Computed values

rev-vdW-DF2 predicts that CH3N(ad) → CH3(ad) + N(ad) on β-Mo2N(001) (Mo/N-terminated) (remark: not checked against measurements) has a reaction energy (each species adsorbed separately) of -0.32 eV.
rev-vdW-DF2//r2SCAN+rVV10 predicts that the reaction [C4H9O3P]H* + MoO2Cl2 → [C4H9O3P]MoO2Cl* + HCl at a full inhibitor layer of butylphosphonic acid (bound by BuPO3H2 + OH* → PC4H10O3* + H2O; 3.4 per nm²), less one molecule per cell, on amorphous MoO3 with 4.1 OH per nm² (a model of molybdenum's native oxide) (1.46 nm² cell) (remark: not checked against measurements; a structure isn't fully relaxed; one patch of a glass that a learned potential made; the reference layer relaxed to a lower form) has a reaction energy (from the separated reactants to the separated products) of -0.04 eV.
rev-vdW-DF2 gives Rh(PF3)* → Rh* + PF3* on the Rh(111) surface (remark: this method puts whole depositions too far uphill) a reaction energy (each species adsorbed separately) of -0.08 eV.
optB88-vdW//rev-vdW-DF2 gives *CH3C(CH2)(CH3)N → *CH3C(CH3)N + *CH2 on the Al-terminated (110) facet of Al3Ta (remark: not checked against measurements) a reaction energy (each species adsorbed separately) of 0.07 eV.
rev-vdW-DF2 predicts that BH3* → BH2* + H* on Ir(111) (remark: not checked against measurements) has a reaction energy (each species adsorbed separately) of 0.00 eV.
r2SCAN+rVV10 predicts that the reaction AsH2* + H* → AsH* + H2(g) (elimination from an adsorbed fragment; the group's H leaves with the other site's H, and its As atom bonds to that site) at two neighbouring atoms of a step's edge (Si-AsH2 and Si-H) on 2×1-reconstructed Si(001) with unrebonded SB steps, otherwise H-terminated (4.73 nm² surface cell) (remark: not checked against measurements) has a reaction energy (to the separated products) of 0.93 eV, a reaction energy (to the adsorbed products, before desorption) of 0.87 eV and a desorption energy of the gaseous product of 0.05 eV.
rev-vdW-DF2//r2SCAN+rVV10 predicts that the reaction NH3(g) → NH2* + H* (dissociative adsorption; NH2 goes to the Ga atom and H to the N atom) at two bonded surface atoms (bare Ga and bare N) on clean GaN (10-10) facet (1.32 nm² surface cell) (remark: not checked against measurements; a state may be no true minimum) has a reaction energy (from the separated reactants to the product) of -1.76 eV.
optB88-vdW//rev-vdW-DF2 predicts that the reaction TiHCl* → TiCl* + H* on N/Ti-terminated TiN(100) (remark: this method puts whole depositions too far uphill) has a reaction energy (each species adsorbed separately) of 1.33 eV.
r2SCAN+rVV10 gives the reaction [C2H4S2]H* + HfCl4 → [C2H4S2]HfCl3* + HCl at a full inhibitor layer of 1,2-ethanedithiol (bound by ethanedithiol + NH2* → C2H5S2* + NH3; 3.4 per nm²), less one molecule per cell, on amorphous Si3N4 with 4.3 NH2 and 4.3 NH per 100 Å² of surface (1.16 nm² supercell) (remark: not checked against measurements; its edge-sharing tetrahedra may be unusually reactive; one patch of a glass that a learned potential made; the reference layer relaxed to a lower form; the slab has a lower form) a reaction energy (from the separated reactants to the adsorbed products) of -0.15 eV and a reaction energy (from the separated reactants to the separated products) of 0.44 eV.
RPBE//rev-vdW-DF2 predicts that the reaction cyclo[C(CH2CH3)CH2CH2CH2CH]* → cyclo[C(CH2CH3)CH2CH2CHCH]* + H* on Ni/Si-terminated NiSi(010) (axes b < a < c) (remark: not checked against measurements) has a reaction energy (each species adsorbed separately) of 0.40 eV.
r2SCAN+rVV10//rev-vdW-DF2 gives Al(CH2CHCH2)_ads → Al_ads + CH2CHCH2_ads on Al/Ni-terminated NiAl(110) (remark: this method puts whole depositions too far uphill) a reaction energy (each species adsorbed separately) of 0.86 eV.
r2SCAN+rVV10//rev-vdW-DF2 predicts that the reaction CH4* → CH3* + H* on Al-terminated θ-CuAl2(001) precovered with 8.2 CH3 per nm² (surface cell area 1.46 nm²) (remark: not checked against measurements; the surface itself rearranges; the layer rearranges into a higher form than its reference, and a lower one may exist) has a reaction energy (each species adsorbed separately) of 1.16 eV.
RPBE//rev-vdW-DF2 gives the reaction of Al(N(CH3)2)3* with RuCl2(CO)3* to form Al(N(CH3)2)3Cl* and RuCl(CO)3* on Al-terminated RuAl(100) (remark: this method puts whole depositions too far uphill) a reaction energy (each species adsorbed separately) of -0.32 eV.
rev-vdW-DF2 predicts that the reaction Co(EtCp)* → Co* + (EtCp)* on Co(0001) (remark: this method puts whole depositions too far uphill) has a reaction energy (each species adsorbed separately) of 0.21 eV.
rev-vdW-DF2 on r2SCAN+rVV10 geometries gives the reaction Si-O + HF → Si-F + H-O of one molecule with one Si-O bond in borosilicate glass (Si30B8O72 model, Si:B = 15:4) (a single typical 1.63 Å bond between the attacked Si (bound to 4 O) and the leaving O (bound to 2 Si, bond angle 124°)) (remark: the same calculation in r2SCAN+rVV10 missed its lab check on reaction energies; the glass is a bond-switching model) a reaction energy (from the free gas and the empty glass, negative if favourable) of -0.01 eV.
rev-vdW-DF2 gives the W(OH)Cl4* + H* → WCl4* + H2O* step on the (110) surface of W (remark: this method puts whole depositions too far uphill) a reaction energy (each species adsorbed separately) of 0.80 eV.
RPBE//rev-vdW-DF2 predicts that the reaction C2H2* → 2 CH* on Si-terminated TiSi(210) (axes b < c < a) (remark: not checked against measurements) has a reaction energy (each species adsorbed separately) of 0.45 eV.
r2SCAN+rVV10//rev-vdW-DF2 gives CH3CHCH* → CH3CCH* + H* on Ru(10-15) (remark: not checked against measurements) a reaction energy (each species adsorbed separately) of -0.75 eV.
optB88-vdW//r2SCAN+rVV10 gives the reaction MoCl5 → MoCl4* + Cl* at a full inhibitor layer of (dimethylamino)trimethylsilane (bound by SiMe3(NMe2) + H* → SiC3H9* + C2H7N; 2.7 per nm²), less one molecule per cell, on amorphous WO3 surface bearing 4.1 OH groups per square nanometer, a model of the native oxide on W metal (1.46 nm² supercell) (remark: not checked against measurements; one patch of a glass that a learned potential made) a reaction energy (from the separated reactants to the adsorbed products) of -1.04 eV.
r2SCAN+rVV10//rev-vdW-DF2 gives the reaction Ti(CH3)* → Ti* + CH3* on Si-terminated C49-TiSi2(021) (axes a < c < b) (remark: this method puts whole depositions too far uphill) a reaction energy (each species adsorbed separately) of -0.40 eV.
optB88-vdW//rev-vdW-DF2 predicts that *SiF2CH3 → *CH3 + *SiF2 on the Si-terminated (111) facet of NiSi2 (remark: not checked against measurements) has a reaction energy (each species adsorbed separately) of 0.26 eV.
r2SCAN+rVV10//rev-vdW-DF2 predicts that CH2CHCCH* → CH2CHCC* + H* on Mo(111) (remark: not checked against measurements) has a reaction energy (each species adsorbed separately) of -0.52 eV.
RPBE//rev-vdW-DF2 gives the surface reaction cyclo[CH2CH2CH2CH2CH](ads) → cyclo[CH2CH2CH2CHCH](ads) + H(ads) on tetragonal MoSi2(112) (Si termination) (remark: not checked against measurements) a reaction energy (each species adsorbed separately) of 0.35 eV.
rev-vdW-DF2//r2SCAN+rVV10 gives the etch step HBr(g) → Br (on 3 Y) + H (on 1 O) (HBr splitting its H-Br bond, starting over Y and O) on bare bixbyite Y2O3(111) (1.94 nm² cell) (remark: not checked against measurements) a reaction energy (from the separated reactants to the product) of -3.34 eV.